Computed values

Q: What does HISS give for the (010) BaCaCdAs2 surface (Cmc21) (t_film = 8.8 Å)?
A: The calculated direct gap Eg,dir is 1.215 eV.

Task: estimate the r²SCAN result for a substitutional Re impurity at the Cu site in B2 PdCu (Pm-3m) (1 in every 16 substituted).
Answer: electronic density of states near the Fermi level (within about 0.4 eV) 0.505 states/eV per atom

Task: estimate the MS1 result for the (100) surface of AuAg2In (I-4m2) (4.2 Å film).
Answer: work function Φ 4.29 eV

Q: What does mBEEF give for La3Ir3Ga2 (Cmcm)?
A: The electronic density of states near the Fermi level (within about 0.4 eV) is 0.629 states/eV per atom.

Q: What does HSE06+D3(BJ) give for Bi substituting for Se in InGa3Te3Se (P3m1) (1 in 4) (remark: doubtful)?
A: The net spin magnetisation per cell is 0.500 μB and the maximum atom-resolved spin moment is 0.163 μB.

Q: What does GGA-PBEsol give for a neutral vacant Ba site in Ba2InGa7 (P-4m2) (vs. pure elements, 30 atoms/cell) (remark: doubtful)?
A: The ΔEf is 3.15 eV.

Q: What does PBEsol+DMFT give for Cs2Mn3Te4 (Ibam) (remark: not the ground state)?
A: The maximum PM-phase persistent d-shell moment is 4.810 μB and the highest instantaneous on-site magnetic moment of the d electrons is 4.830 μB.

Q: What does N12 give for the (100) BaAuZnGa2 surface (I-4m2) (t_film = 6.9 Å)?
A: The work function Φ is 2.98 eV.

Task: estimate the optB88-vdW result for I substituting for Te in VPt2Se4Te2 (C2/m) (1 in 6) (remark: doubtful: it includes the strain energy of another functional's geometry).
Answer: substitution energy E_sub -0.65 eV

Task: estimate the r²SCAN result for CoNi5S8 (F-43m).
Answer: unit-cell edge length a 9.358 angstrom

Task: estimate the HSE result for a neutral vacant O site in SrSbAsO6 (P312) (supercell size: 27 atoms).
Answer: calculated largest energy gap near the Fermi level 3.554 eV and calculated HOMO-LUMO energy gap ΔEHL 3.554 eV

Task: estimate the r2SCAN+SOC result for Pt5Al (C2/m).
Answer: calculated energy band gap 0.00 eV

Task: estimate the HSE result for a (010)-oriented surface of calcium dioxide (CaO2) (Pna21) (t_film = 7.2 Å).
Answer: E_vac − E_VBM 5.15 eV

Task: estimate the PET-MAD-S 1.6 (machine-learned potential) result for Hf6TiN7 (R-3m).
Answer: E_f -1.91 eV/atom

Task: estimate the B1WC result for Ga substituting for Zn (site 1 of 2) in CdZn2S3 (R3m) (1 in 8).
Answer: calculated largest energy gap near the Fermi level 1.506 eV and calculated HOMO-LUMO energy gap ΔEHL 0.000 eV

Q: What does HSE give for Pb3Sn2Se4Te (Cm)?
A: The calculated largest energy gap near the Fermi level is 0.623 eV and the calculated HOMO-LUMO energy gap ΔEHL is 0.623 eV.

Task: estimate the HSE12s result for a neutral vacant As site (site 2 of 3) in Ta5NbAs3P3 (P3m1) (supercell size: 36 atoms).
Answer: electronic density of states near the Fermi level (within about 0.4 eV) 0.216 states/eV per atom

Task: estimate the LAK result for a neutral vacant Pt site (next to 1 Ca, 4 Pt, 3 Sn and 3 Y) in CaYPt4Sn2 (P-6m2) (vs. pure elements, 32 atoms/cell) (remark: doubtful: it includes the strain energy of another functional's geometry).
Answer: ΔEf 1.29 eV

Q: What does HSE give for a neutral vacant Ti site in Ti2Cu3Al (P63/mmc) (supercell size: 36 atoms)?
A: The electronic density of states near the Fermi level (within about 0.4 eV) is 0.436 states/eV per atom, the spin polarisation near the Fermi level is 2.04 %, the net spin magnetisation per cell is 17.22 μB and the maximum atom-resolved spin moment is 1.320 μB.

Q: What does GGA-PBEsol give for Sn substituting for Au in NbAu2 (P6/mmm) (1 in 18) (remark: doubtful)?
A: The substitution energy E_sub is 1.01 eV.

Q: What does r2SCAN+rVV10 give for Sr3Zn2Al7 (C2/m)?
A: The electronic density of states near the Fermi level (within about 0.4 eV) is 0.339 states/eV per atom.

Q: What does GGA-PBEsol give for the (100) Ni3Fe surface (P4/nmm) (t_film = 6.1 Å)?
A: The electronic density of states near the Fermi level (within about 0.2 eV) is 1.393 states/eV per atom, the spin polarisation near the Fermi level is -73.53 % and the maximum atom-resolved spin moment is 2.876 μB.

Q: What does HISS give for the (100) LaAgOSe surface (P4/nmm) (t_film = 8.2 Å)?
A: The E_vac − E_VBM is 4.36 eV.

Task: estimate the PBEsol+D3(BJ) result for a substitutional Tl impurity at the Hg site in Mg3HgZn2Te6 (P3m1) (1 in every 4 substituted) (remark: doubtful: the moment doesn't fit the electron count, so bands are partly filled on this k-mesh).
Answer: net spin magnetisation per cell 0.681 μB and maximum atom-resolved spin moment 0.125 μB

Q: What does EAM (force field) give for Fe11Ni2Co2Pt (P4/mmm) (middle pair)?
A: The pair interaction energy E_int (negative values indicate attraction) is 0.010 eV.

Q: What does GGA-PBEsol give for Cd substituting for Ga in Ca5PdGa2 (Fmmm) (1 in 8)?
A: The mean distance between the dopant and the closest atom is 2.649 angstrom and the relative change in volume per atom is 0.924 %.

Task: estimate the MACE-MPA-0 (machine-learned potential) result for TiV3ZnAlC2 (Cm).
Answer: E_f -0.52 eV/atom

Q: What does PBEsol+DMFT give for neutral interstitial Cl in RbGeVCl6 (P312) (supercell size: 27 atoms)?
A: The maximum PM-phase persistent d-shell moment is 1.835 μB and the highest instantaneous on-site magnetic moment of the d electrons is 2.159 μB.

Q: What does GGA-PBEsol give for Au4In3Sn3 (P3m1)?
A: The electronic density of states near the Fermi level (within about 0.4 eV) is 0.359 states/eV per atom.

Task: estimate the r²SCAN result for a substitutional Si impurity at the O site in rhombohedral perovskite potassium metaniobate (1 in every 21 substituted).
Answer: unit-cell edge length a 5.840 angstrom, cell parameter along the c axis 7.120 angstrom, average bond length at the dopant site (2 nearest neighbors) 2.495 angstrom and relative change in volume per atom 5.814 %

Task: estimate the HSE result for the (110) IrRhZnAl surface (F-43m) (t_film = 8.4 Å).
Answer: calculated energy band gap 0.00 eV

Task: estimate the r²SCAN result for Sc3Mn2IrGe3 (Amm2).
Answer: electronic density of states near the Fermi level (within about 0.4 eV) 0.467 states/eV per atom, spin polarisation near the Fermi level -7.32 % and maximum atom-resolved spin moment 3.606 μB